amorphous In-Zn-O with In:Zn = 1:2, Zn atom (bonded to 4 O; 3.77 Å from the defect) at interstitial H (charge -1; as H on metal; nearest metals Zn at 1.6 Å, In at 2.3 Å, In at 2.5 Å, Zn at 2.8 Å and In at 3.1 Å) / LAK on r²SCAN geometries (remark: such values missed their lab check; a learned potential made the glass; the structure isn't a minimum in HSE06; usually not the lowest form at this charge; includes a lasting rearrangement of the glass) / QCC C_Q for Zn-67 -14.2 MHz